First-principles data

[r2SCAN+rVV10] Se3 Ti1 in P2_1/m, No. 11: theoretical density = 5.44 g/cm^3, energy above the lowest-energy combination of other phases = 11 meV/atom, E_coh per atom = 4.22 eV per atom
[r2SCAN+rVV10] Ag1 Cs1 Si1 Te3 in P222_1, No. 17: theoretical density = 4.87 g/cm^3, energy above the lowest-energy combination of other phases = 91 meV/atom, E_coh per atom = 3.11 eV per atom
[DFT-PBEsol] C3 Re1 W2 in P-62c, No. 190: theoretical density = 16.13 g/cm^3, energy above the lowest-energy combination of other phases = 29 meV/atom, DOS(E_F) = 0.24 per eV per atom
[r2SCAN+rVV10] Li2 Mg1 Se2 in R3m, No. 160: theoretical density = 3.03 g/cm^3, E_coh per atom = 3.50 eV per atom